DFT results

Sr2IrSi [Amm2]
functional: r2SCAN+rVV10
formation energy: -0.54 eV/atom

Mg2Sc2O5 [Pbam]
functional: DFT-r2SCAN
formation energy: -3.40 eV/atom